Simulation summary

DFT (LDA) predicts that Co3GeHf2 (space group #194) has a calculated band gap of 0.00 eV.
DFT (r2SCAN) gives GeSc2Te (space group #122) a calculated band gap of 0.72 eV.
hybrid DFT (HSE06) gives MoSe3Te3W2 (space group #156) a calculated band gap of 0.00 eV.
SG4 gives V4W3 (space group #166) a calculated band gap of 0.00 eV.
RS-DDH gives CaPb2Te2Se (space group Immm) a calculated band gap of 1.47 eV.
HSEsol gives L12 Pt3Ag (space group Pm-3m) a calculated band gap of 0.00 eV.
RS-DDH gives C51H33Cl3O4S4 (space group #1) a calculated band gap of 4.72 eV.
hybrid DFT (HSE06) predicts that MoAu5 (space group P2/m) (-1.6% biaxial strain in the (001) plane) has a calculated band gap of 0.00 eV.